{"formula": "TiNbO4", "case": "(110) film, about 7 Å thick ({100} on the underlying tetragonal axes)", "xc": "PBEsol", "E_vac − E_F [eV]": 4.47}
{"formula": "La2AgAu3Sn4", "sg": "P-4m2, tetragonal", "case": "neutral Au antisite on the La site, 30-atom cell", "xc": "HSE06", "D(E) averaged from about 0.4 eV below to about 0.4 eV above E_F [states/eV per atom]": 0.304}
{"formula": "Sc4N2O3", "sg": "C2/m", "xc": "PBEsol", "formation energy per atom [eV per atom]": -2.75}
{"formula": "K2H2MnOF5", "sg": "P21/m", "case": "S substituting for O, 1 in 4", "xc": "mBEEF", "remark": "not the ground state", "total magnetization of the cell [μB]": 16, "largest on-site spin moment [μB]": 3.737}
{"formula": "ordered Sn0.6Si0.4", "sg": "Imm2, orthorhombic", "xc": "AM05", "D(E) averaged from about 0.4 eV below to about 0.4 eV above E_F [states/eV per atom]": 0.094}
{"formula": "HMnCl3", "sg": "P-1, triclinic", "case": "neutral vacant Cl site (site 2 of 3), 30-atom cell, from the pure elements", "xc": "r2SCAN+rVV10", "remark": "not the ground state", "formation enthalpy [eV]": 4.10}
{"formula": "BaLaTe2", "sg": "P4/mmm, tetragonal", "xc": "r2SCAN", "D(E) averaged from about 0.4 eV below to about 0.4 eV above E_F [states/eV per atom]": 0.569}
{"formula": "Co2AuSn4 (10-11) surface", "sg": "R-3m, rhombohedral", "case": "10.7 Å film", "xc": "SCAN+rVV10", "E_vac − E_F [eV]": 4.51}
{"formula": "Au3SnSb2", "sg": "I4/mmm, tetragonal", "case": "neutral vacant Au site (next to 2 Sb and 4 Sn), 30-atom cell, from the pure elements", "xc": "r2SCAN", "formation enthalpy [eV]": 1.14}
{"formula": "BaSrPdGa", "sg": "R3m", "xc": "PBEsol", "minimum optical phonon frequency ω_min at the Γ point (imaginary modes negative) [1/cm]": 58.81}
{"formula": "ordered Mg0.5Zn0.5O", "sg": "Pmm2, orthorhombic", "case": "Ag substitutional on Zn (site 2 of 3), 1 in 8", "xc": "PBEsol", "calculated largest gap near E_F [eV]": 1.068, "calculated E_gap (HOMO-LUMO) [eV]": 0.000, "expt.": "Mg0.5Zn0.5O (alloy): band gap 4.5 eV (film)"}
{"formula": "ZrRhSn", "sg": "P-62c, hexagonal", "xc": "r2SCAN+SOC", "D(E) averaged from about 0.4 eV below to about 0.4 eV above E_F [states/eV per atom]": 0.360}